{"compound": "NaTl2PuF6", "space_group": "C2/m", "method": "r²SCAN shifted to the HSE06 gap", "RI at 589 nm (along b)": 1.72, "refractive index nc at 589 nm": 1.73, "index of refraction for 589 nm light polarized perpendicular to the bc-plane": 1.74}
{"compound": "Y2MnHfO6", "space_group": "P21/c", "method": "r²SCAN+U", "mean Bader atomic volume of yttrium [Å3]": 12.5, "mean Bader atomic volume of manganese [Å3]": 9.8, "mean Bader atomic volume of hafnium [Å3]": 9.7, "mean Bader atomic volume of oxygen [Å3]": 13.6}
{"compound": "CaAu2GaAl", "space_group": "I-4m2", "method": "r2SCAN", "nearest-neighbour Au–Al distance [Å]": 2.58, "nearest-neighbour Au–Ga distance [Å]": 2.58, "nearest-neighbour Ca–Au distance [Å]": 3.27}
{"compound": "V6AlSb", "space_group": "Pm-3", "method": "r2SCAN", "450 nm reflectance [%]": 58, "550 nm reflectance [%]": 59, "633 nm reflectance [%]": 61, "650 nm reflectance [%]": 61}
{"compound": "NaLa2AgSe4", "space_group": "P2/m", "method": "HSE06", "theoretical Eg^dir [eV]": 2.78, "theoretical band-gap energy (incl. SOC) [eV]": 2.43}
{"compound": "Ca2AgZn3Sn4", "space_group": "P-4m2", "method": "r2SCAN", "ε″ (interband, 3 eV)": 21, "ε″ (interband, 5 eV)": 5.1}
{"compound": "europium(II) thiocyanate", "space_group": "C2/c", "method": "r2SCAN", "valence band edge splitting ΔEv between spin channels [eV]": 2.99, "conduction band edge splitting ΔEc between spin channels [eV]": 0.25}
{"compound": "C5H6ClN3", "space_group": "P21/c", "method": "r²SCAN+rVV10", "me*[010] [m₀]": 2.9, "electron mass 5° off the c-axis [m₀]": 7.5, "electron eff. mass (5° off the (100) normal) [m₀]": 27}
{"compound": "La2Au5Al3", "space_group": "Ibam", "method": "r2SCAN", "450 nm reflectance [%]": 49, "550 nm reflectance [%]": 57, "633 nm reflectance [%]": 64, "650 nm reflectance [%]": 67}
{"compound": "LaAg3P2S8", "space_group": "C2/c", "method": "r2SCAN", "electron mass 10° off the c-axis [m₀]": 0.96, "me*[010] [m₀]": 1.0, "electron eff. mass (10° off the (100) normal) [m₀]": 1.9}
{"compound": "Ba2In7Si", "space_group": "P-4m2", "method": "r2SCAN", "unscreened intraband plasma energy [eV]": 4.14, "unscreened plasma energy (minimum over polarisation directions) [eV]": 1.61, "first (lowest) plasmon energy [eV]": 10.65, "LSPR quality factor −ε′/ε″ (λ = 633 nm)": 0.11, "solar absorptance αs (opaque) [%]": 37, "daylight transmittance of a 10 nm film [%]": 19}
{"compound": "Co2Sc2O7", "space_group": "I41/a", "method": "r²SCAN+U", "nearest-neighbour Co–O distance [Å]": 1.84, "nearest-neighbour Sc–O distance [Å]": 2.05}
{"compound": "chromium monosilicide", "space_group": "P4/nmm", "method": "r2SCAN", "nearest-neighbour Cr–Si distance [Å]": 2.42}
{"compound": "Ta4CuGe", "space_group": "I422", "method": "r2SCAN", "elastic constant C11 [GPa]": 361, "elastic constant C12 [GPa]": 158, "elastic constant C13 [GPa]": 135, "elastic constant C33 [GPa]": 386, "elastic constant C44 [GPa]": 157, "elastic constant C66 [GPa]": 137}
{"compound": "Ba2AuNpS5", "space_group": "Cmc21", "method": "r²SCAN+rVV10", "theoretical bandgap [eV]": 0.00}
{"compound": "CoW(PO4)2", "space_group": "P21/m", "method": "r²SCAN+U", "formation energy relative to the convex hull [meV/atom]": 56, "mass per unit volume [g/cm^3]": 5.05}